We ran DFT-r2SCAN on the Pb 4f core level of β-PbO2 (P42/mnm) (reference: lead, in space group 225) and found that its binding energy from the Fermi level is 135.14 eV, its binding energy shift is -1.76 eV, its initial state part of the shift is -2.49 eV and its screening part of the shift is 0.74 eV.
When the Hf 4f core level of Hf5ZrRu4 (P4/mmm) (reference: hafnium, in space group 194) is calculated with DFT-r2SCAN, the binding energy from the Fermi level is 14.32 eV, the binding energy shift is 0.12 eV, the initial state part of the shift is -0.13 eV and the screening part of the shift is 0.25 eV.